Computed values

lanthanum gallium selenide (LaGaSe₂) (#31)
functional: RS-DDH+SOC
calculated lowest direct bandgap: 2.030 eV

chalcopyrite NaPN2 (I-42d)
functional: GAM
calculated lowest direct bandgap: 4.974 eV

RbPtO₆I (#149), +0.8% biaxial strain in the (11-20) plane
functional: DFT-PBEsol
calculated lowest direct bandgap: 2.068 eV

ordered AlP₀.₇₅As₀.₂₅ (#121), +1.2% uniaxial strain along [001]
functional: DFT-PBEsol
calculated lowest direct bandgap: 1.433 eV

indium gallium aluminum phosphide (InGaAl₄P₆) (#156)
functional: revPBE0
calculated lowest direct bandgap: 3.106 eV

YScCSe (#187)
functional: DFT-HSE06
remark: doubtful
calculated lowest direct bandgap: 1.172 eV

Cu2CdSiSeTe3 (Cm)
functional: r2SCAN0+SOC
calculated lowest direct bandgap: 2.028 eV

rubidium mercury scandium fluoride (RbHgScF₆) (#149)
functional: SOGGA11-X
calculated lowest direct bandgap: 7.728 eV